At the r²SCAN level, substitutional Te at the Σ9 (221)[1-10] symmetric tilt grain boundary of fcc Cu (one Te atom per 0.39 nm² of boundary, pulled along its normal at 0 K with the lateral lattice held, 80-site bicrystal 5.1 Å across at its narrowest with boundaries 12 Å apart, strain counted from the clean bicrystal's length, tension positive) shows a normal stress (at 0% strain) of -6.5 GPa, a normal stress (at 3% strain) of 0.0 GPa, a normal stress (at 6% strain) of 5.1 GPa and a normal stress (at 9% strain) of 8.8 GPa. According to LAK on r2SCAN geometries, hexagonal GaN (P63mc) with Sb substituting for 2.78% of the N atoms (1.2×10²¹ cm⁻³) (periodic array of neutral dopants, at the undoped r2SCAN lattice, no spin-orbit coupling) (remark: not checked against measurements) has a calculated mean energy of the lowest impurity band in the gap (above the valence band edge) of 0.75 eV, a calculated bottom of the lowest impurity band in the gap (above the valence band edge) of 0.45 eV, a calculated top of the lowest impurity band in the gap (above the valence band edge) of 1.33 eV, a filling of the lowest impurity band in the gap of 100 %, a share on Sb of the lowest impurity band in the gap of 38 % and a share on Sb's neighbors of the lowest impurity band in the gap of 18 %. According to r2SCAN on HSE06 geometries, the Li–F complex (Li_Ga–F_i) in GaN (charge -2, spin 1/2, about Cs symmetry, nucleus: N with 3 Ga at 1.88 to 1.93 Å, with the most spin) has a quadrupole coupling eQVzz/h of ¹⁴N of 3.60 MHz and a net spin on the atom (in its Voronoi cell) of 0.781 electrons. According to HSE, the F–Sc complex (F_O–Sc_Hf) in ZrHfO4 [Pc] (polar orthorhombic phase, Hf and Zr in alternate (001) planes, charge +1, spin 1/2, on the O site with 2 Hf and 1 Zr at a mean 2.11 Å, about C1 symmetry, nucleus: O with 1 Hf at 2.02 Å, 1 Zr at 2.13 Å and 1 Sc at 2.14 Å, 2.78 Å from the atom with the most spin) (remark: a lower, rearranged state exists) has a principal ¹⁷O hyperfine value (smallest in size) of -0.24 MHz, a principal ¹⁷O hyperfine value (middle in size) of -0.32 MHz, a principal ¹⁷O hyperfine value (largest in size) of -12.4 MHz and a core-polarization part of the isotropic ¹⁷O hyperfine coupling of 3.17 MHz.